First-principles data

We ran PBEsol + Kubo-Greenwood on randomly placed Nb vacancies in NbSi2 (P6222) (5.8 per 100 lattice sites, or 17% of the Nb sites, atoms at rest, averaged over directions) (remark: not checked against measurements) and found that its ρ0 is 204 μΩ-cm and its residual resistivity per unit defect concentration is 35 μΩ cm per % of sites. We ran LDA + Kubo-Greenwood on PBEsol geometries on random substitution of tungsten by aluminum in ditungsten nitride (No. 141) (3.1 per 100 lattice sites, or 5% of the W sites, atoms at rest, averaged over directions) (remark: not checked against measurements) and found that its ρ0 is 57.3 μΩ-cm and its residual resistivity per unit defect concentration is 18 μΩ cm per % of sites. We ran r2SCAN + Kubo-Greenwood on PBEsol geometries on random substitution of aluminum by copper in IrAl (No. 221) (2.8 per 100 lattice sites, or 6% of the Al sites, atoms at rest, averaged over directions) (remark: not checked against measurements; the extrapolation to zero broadening is over 20% unsure; spin-orbit coupling, which is left out, would probably raise it) and found that its ρ0 is 15.7 μΩ-cm and its residual resistivity per unit defect concentration is 5.5 μΩ cm per % of sites. When a random distribution of palladium vacancies in Pd₂Al₃ (No. 164) (6.0 per 100 lattice sites, or 15% of the Pd sites, atoms at rest, averaged over directions) is calculated with LDA + Kubo-Greenwood on PBEsol geometries (remark: not checked against measurements; over 15% unsure, as the sampled cells differ), the ρ0 is 26.3 μΩ-cm and the residual resistivity per unit defect concentration is 4.4 μΩ cm per % of sites. When randomly placed interstitial C atoms in RhAl (Pm-3m) (2.8 per 100 lattice sites, atoms at rest, averaged over directions) is calculated with LDA + Kubo-Greenwood on PBEsol geometries (remark: not checked against measurements; a cell changed shape, which a film might not allow), the ρ0 is 41.9 μΩ-cm and the residual resistivity per unit defect concentration is 15 μΩ cm per % of sites. We ran PBEsol + Kubo-Greenwood on random substitution of aluminum by titanium in titanium trialuminide (No. 139) (D022 structure, 6.2 per 100 lattice sites, or 8% of the Al sites, atoms at rest, averaged over directions) (remark: not checked against measurements) and found that its ρ0 is 139 μΩ-cm and its residual resistivity per unit defect concentration is 22 μΩ cm per % of sites. When randomly located hydrogen interstitial defects (H_i) in titanium disilicide (No. 70) (11.9 per 100 lattice sites, atoms at rest, averaged over directions) is calculated with LDA + Kubo-Greenwood on PBEsol geometries (remark: not checked against measurements; the extrapolation to zero broadening is over 20% unsure), the ρ0 is 17.3 μΩ-cm and the residual resistivity per unit defect concentration is 1.5 μΩ cm per % of sites. We ran PBEsol + Kubo-Greenwood on random substitution of tungsten by silicon in tungsten carbide (No. 187) (2.9 per 100 lattice sites, or 6% of the W sites, atoms at rest, averaged over directions) (remark: not checked against measurements) and found that its ρ0 is 227 μΩ-cm and its residual resistivity per unit defect concentration is 77 μΩ cm per % of sites. When random substitution of carbon by oxygen in tantalum carbide (No. 225) (12.0 per 100 lattice sites, or 24% of the C sites, atoms at rest, averaged over directions) is calculated with PBEsol + Kubo-Greenwood (remark: not checked against measurements), the ρ0 is 80.7 μΩ-cm and the residual resistivity per unit defect concentration is 6.7 μΩ cm per % of sites. We ran r2SCAN + Kubo-Greenwood on PBEsol geometries on a random distribution of molybdenum vacancies in molybdenum disilicide (No. 139) (12.2 per 100 lattice sites, or 37% of the Mo sites, atoms at rest, averaged over directions) (remark: not checked against measurements; the true value may be far higher, owing to localization; the host has few or slow carriers, so it may be off severalfold; many defects may have changed form on relaxing) and found that its ρ0 is 458 μΩ-cm and its residual resistivity per unit defect concentration is 38 μΩ cm per % of sites. When a random distribution of tantalum vacancies in tantalum nitride (No. 225) (5.8 per 100 lattice sites, or 12% of the Ta sites, atoms at rest, averaged over directions) is calculated with r2SCAN + Kubo-Greenwood on PBEsol geometries (remark: not checked against measurements; the perfect host distorts too; part may come from the host's own distortion), the ρ0 is 114 μΩ-cm and the residual resistivity per unit defect concentration is 20 μΩ cm per % of sites.